Simulation summary

Ca2 Ge4 Pt1 Zn3 in P-4m2 by r²SCAN -> wavelength (dip in reflectance) 490 nm, reflectance (dip in reflectance) 48 %
Ag1 Ba2 Ge3 Zn4 in P-4m2 by r²SCAN -> wavelength (dip in reflectance) 740 nm, reflectance (dip in reflectance) 48 %
alpha-ThNi2P2 by r²SCAN -> wavelength (dip in reflectance) 600 nm, reflectance (dip in reflectance) 41 %
Zn13Ga3 in Amm2 by r²SCAN -> wavelength (dip in reflectance) 600 nm, reflectance (dip in reflectance) 54 %
Al2 Co1 La5 in Pbam by r²SCAN -> wavelength (dip in reflectance) 610 nm, reflectance (dip in reflectance) 56 %
In4 Ti2 Zr1 in I4/mmm by r²SCAN -> wavelength (dip in reflectance) 440 nm, reflectance (dip in reflectance) 39 %
Y4AsTeSe2 in P2/m by r2SCAN+rVV10 -> wavelength (dip in reflectance) 550 nm, reflectance (dip in reflectance) 15 %
Ga2 Ni2 Zn1 in P-3m1 by r²SCAN -> wavelength (dip in reflectance) 570 nm, reflectance (dip in reflectance) 40 %
Ag1 Ba1 Pt1 Sn2 in P4/nmm by r²SCAN -> wavelength (dip in reflectance) 400 nm, reflectance (dip in reflectance) 31 %
Ba1 Bi12 Pt4 in Im-3 by r2SCAN+rVV10 -> wavelength (dip in reflectance) 470 nm, reflectance (dip in reflectance) 55 %
Fe2 Ho2 O7 in Fd-3m by r2SCAN+U -> wavelength (dip in reflectance) 610 nm, reflectance (dip in reflectance) 13 %
Ir2 La3 Y2 in C2/m by r²SCAN -> wavelength (dip in reflectance) 460 nm, reflectance (dip in reflectance) 44 %
Al8 Au4 Ca1 Si1 in I4/mmm by r²SCAN -> wavelength (dip in reflectance) 620 nm, reflectance (dip in reflectance) 33 %
YMgNiZn in F-43m by r²SCAN -> wavelength (dip in reflectance) 430 nm, reflectance (dip in reflectance) 31 %
Ag3 As4 Mg1 Sr2 in P-4m2 by r²SCAN -> wavelength (dip in reflectance) 720 nm, reflectance (dip in reflectance) 24 %
In1 Pd3 Sc2 in P-3m1 by r²SCAN -> wavelength (dip in reflectance) 450 nm, reflectance (dip in reflectance) 30 %
Ba2Rh3AgBi4 in P-4m2 by r2SCAN+rVV10 -> wavelength (dip in reflectance) 480 nm, reflectance (dip in reflectance) 29 %
La2Ga3Ge in Fmmm by r²SCAN -> wavelength (dip in reflectance) 510 nm, reflectance (dip in reflectance) 41 %
F6 Hg2 Pa1 in P-31m by r²SCAN -> wavelength (dip in reflectance) 660 nm, reflectance (dip in reflectance) 3 %
YPtGa3 in I4mm by r²SCAN -> wavelength (dip in reflectance) 400 nm, reflectance (dip in reflectance) 49 %
Ca4 Ga1 Zn3 in R-3m by r²SCAN -> wavelength (dip in reflectance) 580 nm, reflectance (dip in reflectance) 52 %
Ba1 Ga2 Mg1 Si1 in Imm2 by r²SCAN -> wavelength (dip in reflectance) 690 nm, reflectance (dip in reflectance) 50 %
MgCu5 in Cmmm by r²SCAN -> wavelength (dip in reflectance) 410 nm, reflectance (dip in reflectance) 44 %
Gd2 Zn17 in R-3m by r²SCAN -> wavelength (dip in reflectance) 630 nm, reflectance (dip in reflectance) 59 %